Nb8Si in P4bm by DFT-r2SCAN -> atomic volume 18 Å³ per atom
Ti5Fe3C in P4/mmm by DFT-r2SCAN -> atomic volume 13 Å³ per atom
OsIrB2 in P-6m2 by DFT-r2SCAN -> atomic volume 10 Å³ per atom
PtMoO5 in Cmcm by r2SCAN+rVV10 -> atomic volume 12 Å³ per atom
YCo(BO3)2 in P-31c by r2SCAN+U -> atomic volume 10 Å³ per atom
K4Pt5I6Cl12 in P-1 by DFT-r2SCAN -> atomic volume 32 Å³ per atom
La2YRhO6 in Pc by DFT-r2SCAN -> atomic volume 14 Å³ per atom
La3CuS5 in P63cm by rev-vdW-DF2 -> atomic volume 23 Å³ per atom